First-principles data

According to DFT-HSE06, a Sc2S3(001) slab in Fddd (slab thickness = 16.4 Å) has an ionization energy of 6.11 eV.

According to DFT-r2SCAN, a neutral In-on-Sn antisite (In_Sn) in Cu4In3Sn in Pmm2 (supercell size: 32 atoms) has a density of states within about 0.4 eV of the Fermi level of 0.300 states/eV per atom.